DFT results

Task: estimate the MS2 result for rhombohedral In7As2Sb5 [R3m, #160] (remark: doubtful: it includes the strain energy of another functional's geometry).
Answer: formation energy -0.10 eV/atom

Q: What does OFR2 give for hexagonal TiGaB [P-6m2, #187] ((0001) in-plane biaxial strain of -0.5%)?
A: The volume is 12.0 Å³/atom.

Q: What does DFT (PBEsol) give for tetragonal CaAcGaO4 [I4mm, #107] (fixed SrAcGaO4 cell)?
A: The lowest optical phonon at the zone centre (negative if imaginary) is 30.49 cm⁻¹, the mean electronic relative permittivity is 4.482, the long-wavelength refractive index (mean over directions) is 2.117 and the birefringence (extraordinary less ordinary index) is 0.011.

Task: estimate the DFT (PBEsol) result for monoclinic BaSr3Mg2As4 [Cm, #8] (-0.75% uniaxial strain parallel to [001]) (remark: without LO-TO splitting).
Answer: highest zone-center phonon frequency 275 cm-1

Task: estimate the r2SCAN meta-GGA result for monoclinic TaNb5N10 [Cm, #8].
Answer: volume 12.8 Å³/atom

Task: estimate the SevenNet-l3i5 (machine-learned potential) result for monoclinic In2Ga2PSb3 [Cm, #8] (remark: without LO-TO splitting).
Answer: highest zone-center phonon frequency 320 cm-1

Q: What does DFT (PBEsol) give for rhombohedral Zr2AlC [R-3m, #166] (remark: without LO-TO splitting)?
A: The highest zone-center phonon frequency is 581 cm-1.

Q: What does HSE06 hybrid DFT give for orthorhombic InGa3Sb3As [Pmm2, #25] (+1.5% uniaxial strain parallel to [100])?
A: The computed band gap is 0.27 eV.

Q: What does DFT (PBEsol) give for tetragonal Zr2SiGeO8 [I-4m2, #119]?
A: The mean lattice thermal conductivity at 300 K is 12.74 W/(m K), the lattice thermal conductivity across the c axis at 300 K is 12.61 W/(m K), the lattice thermal conductivity along the c axis at 300 K is 12.99 W/(m K) and the mean lattice thermal conductivity at 300 K with a single isotope of each element is 12.92 W/(m K).

Task: estimate the MACE-MPA-0 (machine-learned potential) result for monoclinic ScAl2In3Se6 [Cm, #8].
Answer: shear modulus (Hill average) 16.68 GPa, Young's modulus (Hill average) 43.65 GPa, highest zone-centre vibration of the computed cell 279.9 cm⁻¹, energy of mixing from ScInSe2 and AlInSe2 in the R3m structure 19.39 meV/atom, Poisson's ratio (Hill average) 0.308 and longitudinal speed of sound in a polycrystal 3.432 km/s

Task: estimate the MACE-MPA-0 (machine-learned potential) result for rhombohedral SrMg2Sb2O8 [R-3, #148].
Answer: shear modulus (Hill average) 23.92 GPa, Young's modulus (Hill average) 59.96 GPa, elastic constant C11 143.7 GPa, elastic constant C12 65.48 GPa, elastic constant C13 19.25 GPa and elastic constant C33 23.50 GPa

Q: What does rev-vdW-DF2 give for γ-InSe [R3m] (-1.2% biaxial strain in the (0001) plane)?
A: The lowest optical phonon at the zone centre (negative if imaginary) is 37.88 cm⁻¹.

Q: What does DFT (PBEsol) give for Cd2SnO4 [Pbam] (+3.6% shear strain between [001] and [010]) (remark: without LO-TO splitting)?
A: The highest zone-center phonon frequency is 588 cm-1.

Q: What does DFT (PBEsol) give for rhombohedral RhCo4 [R-3m, #166]?
A: The density of states within about 0.2 eV of the Fermi level is 1.273 states/eV per atom, the spin polarisation near the Fermi level is -39.56 %, the shear modulus (Hill average) is 118.4 GPa, the Young's modulus (Hill average) is 304.9 GPa, the elastic constant C11 is 432.6 GPa and the elastic constant C12 is 159.7 GPa.

Q: What does r2SCAN meta-GGA give for rhombohedral CsAg2RhF6 [R-3, #148] (-0.8% uniaxial strain parallel to [11-20])?
A: The static dielectric constant is 6.4.

Task: estimate the DFT (PBEsol) result for WTiC [P-3m1] (on the lattice of WMoC).
Answer: resistivity times mean free path, ρλ (along c) 21.61 10⁻¹⁶ Ω m²